Simulation summary

| Crystal | Case | Functional | Remark | Longitudinal surface stress along the 5.43 Å edge of the surface cell (negative if compressive) [N/m] | Diagonal component of the surface stress tensor perpendicular to the 5.43 Å lattice vector (tension taken as positive) [N/m] | Absolute in-plane shear surface stress parallel to the 5.43 Å cell edge [N/m] |
|---|---|---|---|---|---|---|
| freestanding (110) film of cubic-phase CeO₂ (fluorite, space group Fm-3m) with a thickness of 7 cation layers | before adsorption | r2SCAN+rVV10 | not checked against measurements | -0.50 | 3.64 | 0.01 |